Relaxed structures from a DFT study of O on P's site at the coherent twin boundary on (111) in BP (F-43m)

They can include metastable forms and reference structures, such as a clean host or a free molecule. Learned potentials proposed many of the starting structures, and made any amorphous part.

A guest at one site (B168OP167, charge +1), relaxed in r2SCAN:
336
Lattice="9.6231 -5.5559 0 0 11.1118 0 0 0 36.7155" pbc="T T T"
P 4.813 -2.768 1.946
P 8.02 -2.768 1.945
P 0 0.01 1.945
P 3.208 0.01 1.945
P 6.415 0.01 1.945
P 1.604 2.788 1.944
P 4.811 2.788 1.945
P 8.018 2.788 1.946
P 0 5.568 1.945
P 3.208 5.568 1.945
P 6.416 5.566 1.945
P 1.604 8.345 1.945
B 6.418 -3.694 2.602
B 1.604 -0.914 2.601
B 4.811 -0.915 2.601
B 8.02 -0.915 2.6
B 0.001 1.862 2.6
B 3.208 1.862 2.6
B 6.414 1.862 2.602
B 1.604 4.641 2.599
B 4.812 4.641 2.6
B 8.02 4.641 2.601
B 0 7.421 2.602
B 3.208 7.421 2.602
P 6.419 -3.692 4.567
P 1.604 -0.91 4.567
P 4.811 -0.912 4.566
P 8.02 -0.913 4.564
P 0.001 1.865 4.566
P 3.207 1.865 4.566
P 6.412 1.864 4.567
P 1.604 4.644 4.563
P 4.811 4.643 4.564
P 8.021 4.643 4.566
P 0 7.425 4.568
P 3.208 7.425 4.568
B 8.025 -4.619 5.227
B 3.207 -1.832 5.228
B 6.416 -1.839 5.219
B 1.604 0.94 5.223
B 4.806 0.937 5.227
B 8.019 0.941 5.218
B 0.002 3.717 5.22
B 3.207 3.717 5.22
B 6.416 3.717 5.219
B 1.604 6.497 5.217
B 4.813 6.497 5.218
B 0.001 9.28 5.228
P 8.028 -4.616 7.196
P 3.204 -1.828 7.197
P 6.415 -1.836 7.18
P 1.604 0.946 7.19
P 4.804 0.94 7.196
P 8.018 0.943 7.179
P 0 3.719 7.182
P 3.208 3.719 7.182
P 6.416 3.72 7.18
P 1.604 6.497 7.177
P 4.813 6.499 7.179
P 0.004 9.283 7.197
B 4.81 -2.76 7.838
B 8.019 -2.762 7.837
B 6.414 0.015 7.837
B 1.604 2.789 7.845
B 4.813 2.794 7.837
B 8.021 2.796 7.838
B -0.001 5.573 7.832
B 3.209 5.573 7.832
B 6.418 5.571 7.837
B 1.604 8.347 7.84
B 0.021 0.028 7.875
B 3.187 0.028 7.875
P 4.814 -2.761 9.822
P 8.021 -2.764 9.821
P 6.415 0.011 9.819
P 9.62 0.023 9.814
P 1.604 2.814 9.835
P 4.81 2.792 9.821
P 8.017 2.795 9.822
P 3.212 5.579 9.814
P 6.416 5.567 9.819
P 1.604 8.344 9.823
P 0.025 0.036 9.896
P 3.183 0.036 9.896
B 8.017 -4.621 10.48
B 3.2 -1.842 10.486
B 6.418 -1.84 10.482
B 9.62 -1.822 10.472
B 4.814 0.935 10.48
B 8.016 0.94 10.478
B 3.211 3.734 10.472
B 6.413 3.716 10.482
B 1.604 6.493 10.48
B 4.815 6.496 10.478
B 0.008 9.27 10.486
B 1.604 1.026 10.674
O 1.605 1.253 12.324
P 8.096 -4.64 12.423
P 6.42 -1.856 12.437
P 4.735 0.916 12.423
P 7.992 0.913 12.433
P 0.019 3.714 12.421
P 3.19 3.714 12.421
P 6.411 3.7 12.437
P 9.597 3.682 12.435
P 1.604 6.478 12.437
P 4.839 6.469 12.433
P 3.235 9.238 12.435
B 0.185 1.831 12.989
B 3.023 1.831 12.988
B 6.46 -3.709 13.096
B 4.81 -0.93 13.103
B 8.022 -0.942 13.096
B 6.371 1.847 13.096
B 9.613 1.816 13.11
B 1.604 4.64 13.093
B 4.81 4.614 13.096
B 8.021 4.626 13.103
B 3.218 7.372 13.11
B 1.604 9.838 13.22
P 0.057 1.82 15.001
P 3.151 1.82 15.001
P 4.814 -0.94 15.059
P 8.023 -0.944 15.052
P 6.404 1.835 15.051
P 9.613 1.829 15.065
P 1.604 4.621 15.056
P 4.809 4.612 15.052
P 8.018 4.616 15.059
P 3.218 7.385 15.065
P 6.427 7.391 15.051
P 1.604 10.166 15.092
B 8.043 -2.805 15.672
B 3.211 -0.016 15.705
B 6.417 -0.016 15.71
B 9.621 -0.021 15.717
B 1.604 2.767 15.716
B 4.788 2.751 15.672
B 8.011 2.763 15.711
B 3.21 5.535 15.717
B 6.414 5.54 15.71
B 9.621 5.54 15.705
B 1.604 8.282 15.723
B 4.82 8.319 15.711
P 8.035 -2.8 17.654
P 3.207 -0.012 17.674
P 6.417 -0.015 17.673
P 9.622 -0.016 17.679
P 1.604 2.765 17.677
P 4.796 2.756 17.654
P 8.015 2.763 17.674
P 3.209 5.54 17.679
P 6.414 5.541 17.673
P 1.604 8.317 17.686
P 4.816 8.319 17.674
P 0.002 11.1 17.674
B 6.425 -1.87 18.316
B 1.604 0.914 18.329
B 4.811 0.911 18.324
B 8.019 0.912 18.33
B 0.002 3.687 18.329
B 3.207 3.687 18.329
B 6.406 3.686 18.316
B 9.621 3.69 18.327
B 1.604 6.462 18.332
B 4.813 6.468 18.33
B 8.02 6.466 18.324
B 3.21 9.246 18.326
P 6.421 -1.866 20.287
P 1.604 0.914 20.295
P 4.811 0.914 20.291
P 8.019 0.914 20.295
P 0 3.691 20.295
P 3.208 3.691 20.295
P 6.41 3.689 20.287
P 1.604 6.469 20.298
P 4.813 6.47 20.295
P 8.02 6.47 20.291
P -0.001 9.248 20.294
P 3.209 9.248 20.294
B 4.815 -0.939 20.942
B 8.02 -0.938 20.947
B 0 1.84 20.948
B 3.208 1.84 20.948
B 6.414 1.84 20.946
B 1.604 4.616 20.947
B 4.811 4.618 20.947
B 8.017 4.617 20.942
B -0.001 7.397 20.948
B 3.209 7.397 20.948
B 6.417 7.396 20.946
B 1.604 10.174 20.947
P 4.813 -0.936 22.911
P 8.02 -0.935 22.913
P 0 1.842 22.914
P 3.208 1.842 22.914
P 6.415 1.843 22.913
P 1.604 4.62 22.914
P 4.812 4.621 22.913
P 8.018 4.62 22.911
P 0 7.399 22.914
P 3.208 7.399 22.914
P 6.416 7.399 22.913
P 1.604 10.177 22.913
B 8.02 -2.787 23.567
B 3.209 -0.009 23.566
B 6.416 -0.009 23.566
B 1.604 2.769 23.567
B 4.812 2.769 23.567
B 8.019 2.769 23.566
B 0 5.547 23.567
B 3.208 5.547 23.567
B 6.415 5.547 23.566
B 1.604 8.325 23.567
B 4.812 8.325 23.566
B -0.001 11.102 23.566
P 8.02 -2.784 25.532
P 3.208 -0.006 25.531
P 6.416 -0.006 25.532
P 1.604 2.772 25.532
P 4.812 2.772 25.532
P 8.019 2.772 25.532
P 0 5.55 25.532
P 3.208 5.55 25.532
P 6.416 5.55 25.532
P 1.604 8.328 25.532
P 4.812 8.328 25.532
P 0 11.105 25.531
B 6.416 -1.857 26.187
B 1.604 0.92 26.186
B 4.812 0.92 26.187
B 8.019 0.921 26.187
B 0 3.698 26.187
B 3.208 3.698 26.187
B 6.416 3.699 26.187
B 1.604 6.476 26.187
B 4.812 6.476 26.187
B 8.019 6.476 26.187
B 0 9.254 26.187
B 3.208 9.254 26.187
P 6.416 -1.854 28.176
P 1.604 0.923 28.176
P 4.812 0.924 28.176
P 8.019 0.924 28.176
P 0 3.702 28.176
P 3.208 3.702 28.176
P 6.416 3.702 28.176
P 1.604 6.479 28.176
P 4.812 6.48 28.176
P 8.019 6.479 28.176
P 0 9.257 28.176
P 3.208 9.257 28.176
B 8.02 -2.78 28.836
B 3.208 -0.002 28.836
B 6.416 -0.002 28.836
B 1.604 2.776 28.836
B 4.812 2.776 28.836
B 8.02 2.776 28.836
B 0 5.554 28.836
B 3.208 5.554 28.836
B 6.416 5.554 28.836
B 1.604 8.332 28.836
B 4.812 8.332 28.836
B 0 11.11 28.836
P 4.812 -2.777 30.799
P 8.019 -2.777 30.799
P 0 0.001 30.799
P 3.208 0.001 30.799
P 6.416 0.001 30.799
P 1.604 2.779 30.799
P 4.812 2.779 30.799
P 8.019 2.779 30.799
P 0 5.557 30.799
P 3.208 5.557 30.799
P 6.416 5.557 30.799
P 1.604 8.335 30.799
B 6.416 -3.703 31.453
B 1.604 -0.925 31.453
B 4.812 -0.925 31.453
B 8.02 -0.925 31.453
B 0 1.853 31.453
B 3.208 1.853 31.453
B 6.416 1.853 31.453
B 1.604 4.631 31.453
B 4.812 4.631 31.453
B 8.02 4.631 31.453
B 0 7.409 31.453
B 3.208 7.409 31.453
P 6.416 -3.7 33.419
P 1.604 -0.922 33.419
P 4.812 -0.922 33.419
P 8.019 -0.922 33.419
P 0 1.856 33.419
P 3.208 1.856 33.419
P 6.416 1.856 33.419
P 1.604 4.634 33.419
P 4.812 4.634 33.419
P 8.019 4.634 33.419
P 0 7.412 33.419
P 3.208 7.412 33.419
B 8.02 -4.625 34.074
B 3.208 -1.847 34.074
B 6.416 -1.847 34.074
B 1.604 0.931 34.074
B 4.812 0.931 34.074
B 8.019 0.931 34.074
B 0 3.709 34.074
B 3.208 3.709 34.074
B 6.416 3.709 34.074
B 1.604 6.487 34.074
B 4.812 6.487 34.074
B 0 9.264 34.074
P 8.02 -4.623 36.039
P 3.208 -1.845 36.04
P 6.416 -1.845 36.04
P 1.604 0.933 36.039
P 4.812 0.933 36.039
P 8.019 0.933 36.04
P 0 3.712 36.04
P 3.208 3.712 36.04
P 6.415 3.711 36.04
P 1.604 6.49 36.04
P 4.812 6.489 36.04
P 0 9.267 36.04
B 4.812 -2.77 36.696
B 8.02 -2.77 36.695
B 0 0.008 36.695
B 3.208 0.008 36.695
B 6.415 0.008 36.695
B 1.604 2.786 36.695
B 4.812 2.786 36.695
B 8.019 2.786 36.696
B 0 5.565 36.695
B 3.208 5.565 36.695
B 6.416 5.564 36.695
B 1.604 8.342 36.695

A guest at one site (B168OP167, charge +1), relaxed in r2SCAN:
336
Lattice="9.6231 -5.5559 0 0 11.1118 0 0 0 36.7155" pbc="T T T"
P 4.812 -2.774 1.941
P 8.02 -2.774 1.941
P 0.001 0.004 1.941
P 3.208 0.004 1.941
P 6.416 0.004 1.941
P 1.604 2.782 1.941
P 4.812 2.782 1.941
P 8.02 2.782 1.941
P 0.001 5.56 1.941
P 3.208 5.56 1.941
P 6.416 5.56 1.941
P 1.604 8.338 1.941
B 6.416 -3.699 2.596
B 1.605 -0.921 2.596
B 4.812 -0.921 2.597
B 8.02 -0.921 2.597
B 0.001 1.857 2.596
B 3.208 1.857 2.596
B 6.416 1.857 2.596
B 1.605 4.635 2.597
B 4.812 4.635 2.597
B 8.02 4.635 2.596
B 0.001 7.413 2.596
B 3.208 7.413 2.596
P 6.416 -3.697 4.562
P 1.604 -0.919 4.561
P 4.812 -0.919 4.562
P 8.02 -0.919 4.562
P 0.001 1.859 4.562
P 3.208 1.859 4.562
P 6.416 1.859 4.562
P 1.605 4.637 4.562
P 4.812 4.637 4.562
P 8.02 4.637 4.561
P 0.001 7.415 4.561
P 3.208 7.415 4.562
B 8.02 -4.622 5.217
B 3.208 -1.844 5.217
B 6.416 -1.844 5.218
B 1.605 0.934 5.217
B 4.812 0.934 5.218
B 8.02 0.934 5.217
B 0.001 3.711 5.217
B 3.209 3.711 5.218
B 6.416 3.712 5.217
B 1.604 6.49 5.217
B 4.812 6.49 5.218
B 0.001 9.268 5.217
P 8.02 -4.62 7.181
P 3.207 -1.841 7.181
P 6.415 -1.842 7.182
P 1.604 0.936 7.181
P 4.812 0.937 7.182
P 8.02 0.937 7.181
P 0.001 3.714 7.181
P 3.209 3.714 7.182
P 6.417 3.715 7.181
P 1.604 6.493 7.181
P 4.812 6.493 7.182
P 0.001 9.271 7.181
B 4.81 -2.766 7.841
B 8.02 -2.768 7.838
B 0.001 0.011 7.838
B 3.208 0.011 7.839
B 6.416 0.011 7.837
B 1.605 2.788 7.838
B 4.815 2.79 7.841
B 8.021 2.79 7.839
B 0.001 5.566 7.837
B 3.208 5.567 7.837
B 6.416 5.567 7.839
B 1.604 8.346 7.839
P 4.808 -2.762 9.831
P 8.02 -2.766 9.827
P 0.001 0.013 9.826
P 3.207 0.015 9.828
P 6.416 0.014 9.824
P 1.605 2.79 9.827
P 4.817 2.794 9.831
P 8.022 2.794 9.828
P 0.001 5.569 9.825
P 3.208 5.57 9.824
P 6.417 5.571 9.828
P 1.603 8.35 9.828
B 8.021 -4.618 10.49
B 3.2 -1.833 10.497
B 6.415 -1.838 10.485
B 1.603 0.938 10.49
B 4.813 0.941 10.486
B 8.02 0.941 10.484
B 0.001 3.716 10.487
B 3.209 3.718 10.485
B 6.424 3.723 10.497
B 1.604 6.497 10.484
B 4.811 6.497 10.486
B 0.001 9.277 10.492
P 6.415 -1.837 12.443
P 4.813 0.942 12.446
P 8.02 0.943 12.442
P 0.001 3.719 12.449
P 3.21 3.719 12.443
P 1.604 6.499 12.442
P 4.811 6.498 12.446
P 8.023 -4.614 12.453
P 3.197 -1.829 12.467
P 1.601 0.942 12.453
P 6.428 3.727 12.467
P 0.001 9.28 12.457
B 6.416 -3.689 13.099
B 1.58 -0.897 13.138
B 4.811 -0.91 13.101
B 8.018 -0.908 13.096
B 0.001 1.863 13.108
B 3.208 1.867 13.1
B 6.419 1.869 13.102
B 1.606 4.648 13.096
B 4.813 4.646 13.101
B 8.044 4.659 13.138
B 0.001 7.424 13.099
B 3.205 7.425 13.102
P 6.417 -3.69 15.059
P 1.581 -0.891 15.135
P 4.812 -0.914 15.059
P 8.016 -0.904 15.054
P 0.001 1.888 15.076
P 3.207 1.866 15.059
P 6.415 1.868 15.062
P 4.812 4.642 15.059
P 1.608 4.652 15.054
P 8.044 4.665 15.135
P 0.001 7.419 15.06
P 3.209 7.423 15.062
B 4.814 -2.766 15.715
B 8.017 -2.748 15.705
B 3.211 0.01 15.714
B 6.413 0.014 15.713
B 1.608 2.808 15.705
B 4.811 2.79 15.715
B 8.028 2.788 15.72
B 0.001 5.568 15.712
B 3.212 5.57 15.713
B 6.413 5.565 15.714
B 1.597 8.344 15.72
B 0.001 0.098 15.909
O 0.001 0.327 17.565
P 8.038 -2.768 17.658
P 3.131 -0.01 17.66
P 6.389 -0.013 17.671
P 1.586 2.788 17.658
P 4.808 2.773 17.674
P 7.994 2.756 17.672
P 3.235 5.543 17.671
P 6.493 5.546 17.66
P 0.001 5.553 17.673
P 1.631 8.312 17.672
P 4.817 8.329 17.674
B 8.205 -4.652 18.226
B 1.419 0.904 18.226
B 6.418 -1.868 18.333
B 4.768 0.921 18.333
B 8.009 0.89 18.347
B 0.001 3.714 18.329
B 3.206 3.688 18.333
B 6.418 3.7 18.339
B 1.615 6.446 18.347
B 4.857 6.477 18.333
B 3.207 9.256 18.339
B 0.001 8.912 18.456
P 8.076 -4.662 20.239
P 1.548 0.894 20.238
P 6.419 -1.871 20.289
P 4.801 0.909 20.288
P 8.01 0.903 20.302
P 0.001 3.695 20.293
P 3.205 3.685 20.289
P 6.414 3.689 20.296
P 1.614 6.459 20.302
P 4.824 6.465 20.288
P 0.001 9.239 20.329
P 3.21 9.245 20.296
B 4.813 -0.942 20.947
B 3.185 1.824 20.909
B 6.407 1.837 20.948
B 4.811 4.614 20.947
B 8.017 4.614 20.942
B 3.217 7.392 20.948
B 6.439 7.38 20.91
B 1.607 10.17 20.942
B 8.017 -0.948 20.954
B 0.001 1.841 20.953
B 1.607 4.608 20.954
B 0 7.356 20.961
P 4.814 -0.942 22.91
P 8.019 -0.943 22.916
P 0.001 1.839 22.914
P 3.193 1.829 22.892
P 6.412 1.836 22.911
P 1.606 4.613 22.916
P 4.811 4.614 22.91
P 8.021 4.617 22.911
P 0.001 7.39 22.923
P 3.213 7.392 22.911
P 6.431 7.385 22.892
P 1.603 10.173 22.911
B 8.021 -2.795 23.566
B 3.207 -0.016 23.561
B 6.415 -0.015 23.567
B 1.603 2.761 23.566
B 4.803 2.76 23.553
B 8.017 2.764 23.564
B 0 5.535 23.57
B 3.209 5.541 23.567
B 6.417 5.54 23.561
B 1.607 8.32 23.564
B 4.821 8.315 23.553
B 0 11.099 23.566
P 8.019 -2.792 25.53
P 3.208 -0.013 25.527
P 6.415 -0.012 25.53
P 1.605 2.764 25.53
P 4.807 2.763 25.523
P 8.019 2.766 25.529
P 0.001 5.543 25.533
P 3.209 5.543 25.53
P 6.417 5.543 25.527
P 1.605 8.322 25.529
P 4.817 8.319 25.523
P 0.001 11.1 25.531
B 6.417 -1.864 26.184
B 1.605 0.913 26.185
B 4.811 0.914 26.183
B 8.019 0.914 26.184
B 0 3.69 26.184
B 3.207 3.692 26.184
B 6.413 3.691 26.179
B 1.605 6.47 26.184
B 4.813 6.469 26.183
B 8.02 6.469 26.185
B 0 9.248 26.184
B 3.211 9.247 26.179
P 6.416 -1.861 28.173
P 1.604 0.916 28.174
P 4.811 0.917 28.172
P 8.019 0.917 28.174
P 0 3.694 28.174
P 3.208 3.695 28.173
P 6.415 3.694 28.171
P 1.605 6.473 28.174
P 4.813 6.473 28.172
P 8.02 6.472 28.174
P 0 9.251 28.173
P 3.209 9.25 28.171
B 8.02 -2.787 28.832
B 3.208 -0.009 28.831
B 6.416 -0.008 28.832
B 1.605 2.769 28.832
B 4.812 2.769 28.832
B 8.019 2.77 28.831
B 0.001 5.547 28.832
B 3.209 5.547 28.832
B 6.416 5.547 28.831
B 1.605 8.326 28.831
B 4.812 8.325 28.832
B 0.001 11.103 28.832
P 8.02 -2.784 30.796
P 3.208 -0.006 30.795
P 6.416 -0.006 30.795
P 1.604 2.772 30.796
P 4.812 2.772 30.795
P 8.019 2.772 30.795
P 6.416 5.55 30.795
P 0 5.55 30.795
P 3.208 5.55 30.795
P 1.605 8.328 30.795
P 4.812 8.328 30.795
P 0 11.106 30.796
B 4.812 -0.931 31.449
B 8.02 -0.931 31.449
B 0.001 1.847 31.449
B 3.208 1.846 31.449
B 6.416 1.847 31.449
B 1.604 4.625 31.449
B 4.812 4.625 31.449
B 8.02 4.625 31.449
B 0.001 7.403 31.449
B 3.208 7.403 31.449
B 6.416 7.402 31.449
B 1.605 10.181 31.449
P 4.812 -0.929 33.415
P 8.02 -0.929 33.415
P 0 1.849 33.415
P 3.208 1.849 33.415
P 6.416 1.849 33.415
P 1.604 4.627 33.415
P 4.812 4.627 33.415
P 8.02 4.627 33.415
P 0 7.405 33.415
P 3.208 7.405 33.415
P 6.416 7.405 33.415
P 1.604 10.183 33.415
B 6.416 -1.854 34.07
B 1.604 0.924 34.07
B 4.812 0.924 34.07
B 8.02 0.924 34.07
B 0.001 3.702 34.07
B 3.208 3.702 34.07
B 6.416 3.702 34.07
B 1.604 6.48 34.07
B 4.812 6.48 34.07
B 8.02 6.48 34.07
B 0.001 9.258 34.07
B 3.208 9.258 34.07
P 8.02 -4.629 36.036
P 3.208 -1.851 36.036
P 6.416 -1.851 36.036
P 1.604 0.927 36.036
P 4.812 0.927 36.036
P 8.02 0.927 36.036
P 0 3.705 36.036
P 3.208 3.705 36.036
P 6.416 3.705 36.036
P 1.604 6.483 36.036
P 4.812 6.483 36.036
P 0 9.261 36.036
B 4.812 -2.777 36.691
B 8.02 -2.777 36.691
B 0.001 0.001 36.691
B 3.208 0.001 36.691
B 6.416 0.001 36.691
B 1.604 2.779 36.691
B 4.812 2.779 36.691
B 8.02 2.779 36.691
B 0.001 5.557 36.691
B 3.208 5.557 36.691
B 6.416 5.557 36.691
B 1.604 8.335 36.691

A guest at one site (B168OP167, charge +1), relaxed in r2SCAN:
336
Lattice="9.6231 -5.5559 0 0 11.1118 0 0 0 36.7155" pbc="T T T"
P 8.01 -2.787 1.948
P 3.195 -0.008 1.949
P 6.405 -0.008 1.943
P 9.613 -0.004 1.947
P 1.591 2.77 1.949
P 8.007 2.772 1.944
P 6.405 5.548 1.944
P 9.612 5.549 1.946
P 3.196 5.55 1.943
P 1.592 8.33 1.948
P 4.803 8.326 1.947
P 4.795 2.768 1.952
B 9.613 -3.714 2.608
B 4.801 -0.933 2.599
B 8.01 -0.934 2.599
B 3.187 1.839 2.616
B 6.403 1.844 2.598
B 9.611 1.85 2.605
B 1.593 4.624 2.599
B 4.798 4.622 2.598
B 8.009 4.623 2.599
B 3.196 7.403 2.599
B 6.409 7.398 2.605
B 1.59 10.181 2.608
P 9.609 -3.717 4.577
P 4.801 -0.934 4.561
P 8.009 -0.935 4.561
P 3.18 1.836 4.591
P 6.4 1.843 4.558
P 9.608 1.85 4.573
P 1.592 4.624 4.561
P 4.796 4.621 4.558
P 8.005 4.621 4.563
P 3.195 7.403 4.561
P 6.407 7.395 4.573
P 1.586 10.18 4.577
B 6.405 -1.861 5.217
B 9.615 -1.86 5.218
B 4.798 0.916 5.219
B 8.005 0.916 5.214
B 3.193 3.696 5.219
B 6.4 3.694 5.209
B 9.605 3.71 5.235
B 1.591 6.477 5.217
B 4.797 6.473 5.214
B 8.016 6.462 5.235
B 3.197 9.256 5.218
B 1.564 0.902 5.272
P 6.405 -1.862 7.176
P 9.615 -1.858 7.176
P 4.802 0.919 7.177
P 8.003 0.911 7.171
P 3.197 3.698 7.177
P 6.398 3.693 7.164
P 9.595 3.691 7.212
P 1.591 6.477 7.176
P 4.791 6.474 7.171
P 7.994 6.463 7.212
P 3.198 9.255 7.176
P 1.553 0.896 7.281
B 8.014 -2.786 7.826
B 3.201 -0.003 7.842
B 6.405 -0.013 7.831
B 9.611 -0.005 7.831
B 1.598 2.773 7.842
B 4.801 2.771 7.829
B 7.99 2.756 7.825
B 6.382 5.541 7.825
B 3.192 5.553 7.831
B 1.595 8.333 7.826
B 4.802 8.325 7.831
B 9.528 5.5 8.031
O 9.307 5.373 9.697
P 4.818 -2.782 9.814
P 8.074 -2.846 9.797
P 3.242 -0.017 9.815
P 6.441 -0.022 9.811
P 1.607 2.815 9.815
P 4.813 2.778 9.813
P 7.997 2.782 9.801
P 6.408 5.533 9.801
P 0 5.563 9.814
P 3.202 5.588 9.811
P 1.572 8.415 9.797
B 9.54 3.876 10.371
B 8.127 6.323 10.371
B 3.212 -1.851 10.488
B 6.445 -1.894 10.476
B 4.85 0.933 10.493
B 8.03 0.932 10.48
B 0.004 3.706 10.488
B 3.233 3.733 10.493
B 6.403 3.696 10.477
B 1.583 6.528 10.476
B 4.823 6.487 10.48
B 1.919 1.108 10.602
P 6.437 -1.856 12.429
P 3.221 -1.848 12.44
P 4.837 0.928 12.446
P 8.033 0.936 12.433
P 0.01 3.713 12.44
P 3.222 3.724 12.446
P 6.422 3.707 12.438
P 9.62 3.768 12.381
P 8.074 6.447 12.381
P 1.611 6.502 12.429
P 4.828 6.488 12.433
P 1.623 0.936 12.471
B 6.451 -3.712 13.052
B 1.618 -0.921 13.084
B 4.829 -0.928 13.09
B 8.032 -0.918 13.091
B 0.012 1.861 13.084
B 3.253 1.878 13.104
B 6.435 1.859 13.098
B 1.612 4.645 13.09
B 4.828 4.642 13.098
B 8.027 4.634 13.098
B 0.011 7.442 13.052
B 3.221 7.414 13.091
P 6.442 -3.707 15.035
P 0.011 7.432 15.035
P 1.613 -0.919 15.053
P 4.827 -0.923 15.054
P 8.031 -0.918 15.053
P 0.011 1.856 15.053
P 3.223 1.86 15.067
P 6.43 1.858 15.06
P 1.614 4.641 15.054
P 4.825 4.639 15.06
P 8.029 4.635 15.058
P 3.221 7.414 15.053
B 4.831 -2.778 15.696
B 8.033 -2.772 15.704
B 0.01 0.005 15.709
B 3.221 0.004 15.706
B 6.428 0.005 15.71
B 1.614 2.787 15.706
B 4.829 2.787 15.713
B 8.032 2.787 15.71
B 0.01 5.572 15.696
B 3.219 5.563 15.71
B 6.43 5.562 15.71
B 1.616 8.342 15.704
P 4.827 -2.776 17.668
P 8.03 -2.773 17.671
P 0.01 0.005 17.675
P 3.218 0.004 17.673
P 6.426 0.005 17.675
P 1.613 2.784 17.673
P 4.822 2.784 17.678
P 8.031 2.784 17.675
P 0.01 5.567 17.668
P 3.217 5.562 17.675
P 6.426 5.562 17.675
P 1.614 8.34 17.671
B 8.03 -4.624 18.328
B 3.22 -1.849 18.322
B 6.426 -1.848 18.326
B 1.614 0.931 18.327
B 4.821 0.93 18.328
B 8.029 0.932 18.327
B 0.009 3.712 18.322
B 3.217 3.71 18.328
B 6.427 3.71 18.328
B 1.613 6.488 18.326
B 4.822 6.487 18.327
B 0.011 9.265 18.328
P 8.027 -4.626 20.294
P 3.217 -1.849 20.291
P 6.424 -1.849 20.293
P 1.612 0.93 20.293
P 4.819 0.93 20.294
P 8.027 0.93 20.294
P 0.008 3.71 20.291
P 3.215 3.708 20.294
P 6.424 3.708 20.294
P 1.611 6.487 20.293
P 4.82 6.486 20.294
P 0.008 9.264 20.294
B 6.423 -3.7 20.948
B 1.612 -0.923 20.946
B 4.819 -0.923 20.947
B 8.026 -0.922 20.947
B 0.008 1.857 20.946
B 3.215 1.856 20.948
B 6.423 1.856 20.947
B 1.611 4.634 20.947
B 4.819 4.634 20.947
B 8.027 4.634 20.948
B 0.007 7.412 20.948
B 3.215 7.411 20.947
P 6.421 -3.701 22.914
P 1.61 -0.924 22.913
P 4.817 -0.924 22.913
P 8.025 -0.924 22.913
P 0.005 1.855 22.913
P 3.213 1.854 22.914
P 6.421 1.854 22.914
P 1.609 4.633 22.913
P 4.817 4.632 22.914
P 8.025 4.632 22.914
P 0.005 7.41 22.914
P 3.213 7.41 22.913
B 4.816 -2.776 23.568
B 8.024 -2.776 23.568
B 0.005 0.002 23.567
B 3.213 0.002 23.568
B 6.42 0.002 23.567
B 1.608 2.78 23.568
B 4.816 2.78 23.568
B 8.024 2.78 23.568
B 0.004 5.558 23.568
B 3.212 5.558 23.567
B 6.42 5.558 23.568
B 1.609 8.336 23.568
P 4.814 -2.777 25.533
P 8.022 -2.777 25.533
P 0.003 0.001 25.532
P 3.21 0.001 25.533
P 6.418 0.001 25.532
P 1.606 2.779 25.533
P 4.814 2.779 25.533
P 8.022 2.779 25.533
P 0.002 5.557 25.533
P 3.21 5.557 25.532
P 6.418 5.557 25.533
P 1.606 8.335 25.533
B 8.021 -4.629 26.188
B 3.21 -1.851 26.188
B 6.417 -1.851 26.188
B 1.606 0.927 26.188
B 4.814 0.927 26.188
B 8.021 0.927 26.188
B 0.002 3.705 26.188
B 3.21 3.705 26.188
B 6.417 3.705 26.188
B 1.606 6.483 26.188
B 4.813 6.482 26.188
B 0.002 9.261 26.188
P 6.415 -1.853 28.177
P 1.603 0.925 28.177
P 4.811 0.925 28.177
P 8.019 0.925 28.177
P -0.001 3.703 28.177
P 3.207 3.703 28.177
P 6.415 3.703 28.177
P 1.603 6.481 28.177
P 4.811 6.481 28.177
P 8.019 6.481 28.177
P -0.001 9.259 28.177
P 3.207 9.259 28.177
B 8.018 -2.779 28.837
B 3.207 -0.001 28.837
B 6.414 -0.001 28.837
B 9.622 -0.001 28.837
B 1.603 2.777 28.837
B 4.81 2.777 28.837
B 8.018 2.777 28.837
B 3.207 5.555 28.837
B 6.414 5.555 28.837
B 9.622 5.555 28.837
B 1.603 8.333 28.837
B 4.811 8.333 28.837
P 8.016 -2.78 30.8
P 3.204 -0.003 30.8
P 6.412 -0.003 30.8
P 9.62 -0.002 30.8
P 1.6 2.776 30.8
P 4.808 2.775 30.8
P 8.016 2.775 30.8
P 3.204 5.553 30.8
P 6.412 5.553 30.8
P 9.62 5.553 30.8
P 1.6 8.331 30.8
P 4.808 8.331 30.8
B 9.619 -3.707 31.455
B 4.808 -0.929 31.455
B 8.016 -0.929 31.455
B 3.204 1.849 31.455
B 6.412 1.849 31.455
B 9.619 1.849 31.455
B 1.6 4.627 31.455
B 4.808 4.627 31.455
B 8.015 4.627 31.455
B 3.204 7.405 31.455
B 6.412 7.405 31.455
B 1.6 10.183 31.455
P 9.617 -3.708 33.42
P 4.806 -0.93 33.421
P 8.014 -0.93 33.42
P 3.202 1.848 33.42
P 6.409 1.848 33.42
P 9.617 1.848 33.42
P 1.598 4.626 33.421
P 4.805 4.626 33.42
P 8.013 4.626 33.421
P 3.202 7.404 33.42
P 6.41 7.404 33.42
P 1.598 10.182 33.42
B 6.41 -1.857 34.075
B 9.617 -1.856 34.077
B 1.598 0.922 34.076
B 4.805 0.922 34.076
B 8.013 0.922 34.075
B 3.201 3.699 34.076
B 6.408 3.699 34.077
B 9.617 3.7 34.075
B 1.597 6.478 34.075
B 4.805 6.478 34.075
B 8.013 6.478 34.075
B 3.202 9.256 34.077
P 6.408 -1.858 36.041
P 9.615 -1.857 36.042
P 1.595 0.92 36.041
P 4.802 0.92 36.041
P 8.011 0.921 36.04
P 3.198 3.698 36.041
P 6.405 3.697 36.043
P 9.614 3.699 36.04
P 1.595 6.478 36.041
P 4.803 6.476 36.04
P 8.011 6.476 36.04
P 3.2 9.254 36.042
B 8.012 -2.785 36.698
B 3.198 -0.006 36.698
B 6.407 -0.006 36.695
B 9.614 -0.004 36.697
B 1.595 2.771 36.698
B 4.799 2.77 36.7
B 8.01 2.772 36.696
B 3.199 5.551 36.695
B 6.407 5.55 36.696
B 9.615 5.55 36.696
B 1.594 8.33 36.698
B 4.804 8.327 36.697
